gaseous PdF(hfac)⁺, doublet, cation of: fluoro(hexafluoroacetylacetonato)palladium / r2SCAN-D4//ωB97X-D3(BJ) / change in electronic energy from doublet to quartet: 0.53 eV